First-principles data

HISS predicts that an O vacancy near an interface of the Hf0.5Zr0.5O2/SiO2/Si(001) stack (0.9 Å into the amorphous SiO2 from interface 2, the first interface of SiO2 with Hf0.5Zr0.5O2, at a site bonded to 1 Si + 1 Zr, Fermi level at the VBM of Si, against O2 molecules) (remark: one site in one model; not checked against measurements) has a formation energy (q = +1) of 6.11 eV and a formation energy (q = 0) of 6.37 eV.

hybrid DFT (HSE06) gives interstitial O near the interface of amorphous HfO2 on amorphous SiO2 (1.3 Å into the amorphous HfO2 from interface 1, bonded to 3 Hf at charge +1, bonded to 1 Hf + 1 Si at charge -2, Fermi level at the VBM of amorphous HfO2, against O2 molecules) (remark: one site in one model; includes a wider rearrangement of the stack; not converged with the cell's size; its depth differs with its charge; not checked against measurements) a formation energy (q = -1) of 3.47 eV and a formation energy (q = -2) of 4.50 eV.

HISS gives a near-interface In vacancy at Al2O3 on cation-terminated In0.5Ga0.5As(001) (9.3 Å into the In0.5Ga0.5As from interface 2, the lower cation-terminated (001) face of In0.5Ga0.5As against Al2O3, at a site bonded to 4 As, Fermi level at the VBM of In0.5Ga0.5As, against tetragonal In) (remark: one site in one model; the defect moves or rebonds away from this site; a hybrid's energy for a metal is a doubtful reference; not checked against measurements) a formation energy (q = +3) of 2.85 eV, a formation energy (q = +2) of 3.39 eV and a formation energy (q = +1) of 3.45 eV.

optB88-vdW//rev-vdW-DF2 predicts that CHOH adsorbed on Ru(0001) precovered with 1.9 chd per nm² (1.59 nm² cell, chd: 1,3-cyclohexadiene) (remark: the same calculation in rev-vdW-DF2 missed its lab check on clean surfaces; an adsorbed state may be short-lived) has a ΔE_form with CH4, H2O and H2 gases as the energy reference of 1.25 eV.

DFT (r2SCAN) gives Cl on O's site in amorphous In-Zn oxide (In:Zn = 1:3) (mean over sites, Fermi level at the conduction band minimum, against ½Cl2 and ½O2) (remark: a learned potential made the glass; not checked against measurements; some sites trap no further electrons) a defect formation energy, q = +1 of 1.04 eV.

HISS gives a Si vacancy near the interface of HfO2/SiO2 on Si(110) (2.8 Å into the Si from interface 1, the upper (110) face of Si against SiO2, at a site bonded to 4 Si, Fermi level at the VBM of Si, against Si) (remark: one site in one model; includes a wider rearrangement of the stack; not checked against measurements) a formation energy (q = +1) of 2.82 eV.

RPBE//rev-vdW-DF2 gives atomic H adsorbed on Ni-terminated δ-Ni2Si(100) (axes b < a < c) precovered with 7.6 H per nm² (1.05 nm² cell) (remark: the same calculation in rev-vdW-DF2 missed its lab check on clean surfaces) a formation energy relative to H2(g) of -0.04 eV and an adsorption energy penalty vs. the clean surface (positive = weaker binding) of 0.15 eV.

HISS gives interstitial Ga near a-SiO2 on a-InGaZnO4, model 2 (0.5 Å into the amorphous InGaZnO4 from interface 2, bonded to 5 O at charge +3, bonded to 1 In + 3 O at charge +1, Fermi level at the VBM of amorphous InGaZnO4, against α-Ga) (remark: one site in one model; includes a wider rearrangement of the stack; not converged with the cell's size; a hybrid's energy for a metal is a doubtful reference; not checked against measurements) a formation energy (q = +1) of -3.20 eV.

hybrid DFT (HSE06) gives oxygen vacancy near the a-ZrO2/a-SiO2 interface (4.7 Å into the amorphous ZrO2 from interface 2, at a site bonded to 2 Zr, Fermi level at the VBM of amorphous ZrO2, against O2 molecules) (remark: one site in one model; includes a wider rearrangement of the stack; not converged with the cell's size; an unsure charge correction; a lower structure may be missing; not checked against measurements) a formation energy (q = +2) of -2.46 eV.

hybrid DFT (HSE06) predicts that the As-for-Si substitution in the near-interface region of SiO2 on polar-oriented 4H-SiC (2.5 Å into the amorphous SiO2 from interface 2, the C face, (000-1), of 4H-SiC against SiO2, at a site bonded to 1 C + 3 O, Fermi level at the VBM of 4H-SiC, against grey As and Si) (remark: one site in one model; its depth differs with its charge; not checked against measurements) has a formation energy (q = +1) of 3.78 eV.

r²SCAN+rVV10//rev-vdW-DF2 predicts that CH3CH(CH3)NCC adsorbed on Co/Si-terminated CoSi2(110) (remark: the same calculation in rev-vdW-DF2 missed its lab check) has a ΔE_form with CH4, NH3 and H2 gases as the energy reference of 5.78 eV.

r²SCAN+rVV10 gives interstitial hydrogen close to the interface of a-Al2O3 on 1L MoS2 (0.4 Å into the monolayer MoS2 from interface 2, bonded to 1 O at charge +1, bonded to 1 Al at charge -1, Fermi level at the VBM of monolayer MoS2, against H2 molecules) (remark: one site in one model; not checked against measurements) a formation energy (q = 0) of 1.48 eV.

optB88-vdW//rev-vdW-DF2 gives Al(dmap)I adsorbed on Al-terminated NiAl(100) (dmap: 1-dimethylamino-2-propoxide) (remark: the same calculation in rev-vdW-DF2 missed its lab check; some starts fell apart, so it may be short-lived) a ΔEf relative to Al(s), CH4(g), H2O(g), NH3(g), HI(g) and H2(g) of -0.60 eV.

optB88-vdW//rev-vdW-DF2 gives CH3CH2O adsorbed on the (111) surface of iridium precovered with 1.9 hfac per nm² (1.61 nm² cell, hfac: hexafluoroacetylacetonate) (remark: the same calculation in rev-vdW-DF2 missed its lab check on clean surfaces) a ΔE_form with CH4, H2O and H2 gases as the energy reference of 1.42 eV.

RPBE//rev-vdW-DF2 predicts that CH2 adsorbed on Mo(110) precovered with 6.2 I per nm² (1.12 nm² cell) (remark: the same calculation in rev-vdW-DF2 missed its lab check on clean surfaces) has an energy of formation from CH4(g) and H2(g) of 1.24 eV and an adsorption energy penalty vs. the clean surface (positive = weaker binding) of 0.53 eV.

r²SCAN+rVV10//rev-vdW-DF2 predicts that atomic H on Si-terminated PtSi(011) (b < a < c setting) with 15.8 Si per nm² preadsorbed (1.58 nm² cell) (remark: the same calculation in rev-vdW-DF2 missed its lab check on clean surfaces; the surface itself rearranges; the layer rearranges into a lower form than its reference; an adsorbed state may be short-lived; the search may have missed a lower arrangement of the layer) has a formation energy relative to H2(g) of -0.64 eV and an adsorption energy penalty vs. the clean surface (positive = weaker binding) of 0.18 eV.

rev-vdW-DF2 predicts that adsorbed Ni(CO)3 on Al-terminated Ni2Al3(10-11) (remark: this method missed its lab check; a bond is so stretched that an adsorbate may be little more than its pieces; some starts fell apart, so it may be short-lived) has a ΔEf [Ni(s), CH4(g), H2O(g), H2(g) reference] of 3.96 eV.

r²SCAN+rVV10//rev-vdW-DF2 predicts that CC(O)CHC(CF2)O adsorbed on Al/Cu-terminated θ-CuAl2(101) (remark: the same calculation in rev-vdW-DF2 missed its lab check) has an energy of formation from CH4(g), H2O(g), HF(g) and H2(g) of 8.12 eV.

DD-PBE0 predicts that interstitial Cl in amorphous In-Ga-Zn oxide (In:Ga:Zn = 3:1:1) (at a site where it rests at charge -1 as a chloride ion, with Cl bonded to In at 2.52 Å, In at 2.56 Å, In at 2.71 Å, Fermi level at the conduction band minimum, against ½Cl2) (remark: a learned potential made the glass; not checked against measurements; one site in one model; includes a lasting rearrangement of the glass) has a defect formation energy, q = -1 of -1.07 eV.

HISS gives the O-site Cl dopant in low-density a-InGaZnO4 (5.53 g/cc) (at an O site originally bonded to Zn at 2.07 Å, In at 2.09 Å, In at 2.15 Å, Zn at 2.17 Å, Fermi level at the conduction band minimum, against ½Cl2 and ½O2) (remark: a learned potential made the glass; not checked against measurements; one site in one model; includes a lasting rearrangement of the glass) a defect formation energy, q = +1 of 2.17 eV.

optB88-vdW//rev-vdW-DF2 predicts that Al(CH3)2Cl2 adsorbed on the Al/Cu-terminated (001) surface of η2-CuAl, indexed with b < c < a (remark: the same calculation in rev-vdW-DF2 missed its lab check; some starts fell apart, so it may be short-lived) has a ΔEf [Al(s), CH4(g), HCl(g), H2(g) reference] of -3.49 eV.

hybrid DFT (HSE06) predicts that oxygen vacancy near the a-La2O3/a-HfO2 interface (1.3 Å into the amorphous HfO2 from interface 1, at a site bonded to 3 Hf + 1 La, Fermi level at the VBM of amorphous La2O3, against O2 molecules) (remark: one site in one model; the defect moves or rebonds away from this site; a lower structure may be missing; not checked against measurements) has a formation energy (q = +2) of -1.37 eV.

hybrid DFT (HSE06) gives Hf on Ga's site near the interface of amorphous HfO2 on amorphous InGaZnO4 (2.9 Å into the amorphous InGaZnO4 from interface 1, at a site bonded to 4 O, Fermi level at the VBM of amorphous InGaZnO4, against hcp Hf and α-Ga) (remark: one site in one model; a hybrid's energy for a metal is a doubtful reference; not checked against measurements) a formation energy (q = +1) of -7.23 eV.

optB88-vdW//rev-vdW-DF2 predicts that CH2C(O)CHCCH adsorbed on Al/Ru-terminated RuAl(110) (remark: the same calculation in rev-vdW-DF2 missed its lab check) has a ΔE_form with CH4, H2O and H2 gases as the energy reference of 4.82 eV.